Calculated properties

- orthorhombic GePt, (011)-oriented surface: r²SCAN adsorption energy E_ads of H at the r2SCAN level -0.25 eV, adsorption energy E_ads of O at the r2SCAN level 1.16 eV, E_ads(H) − E_ads(O) (r2SCAN) -1.40 eV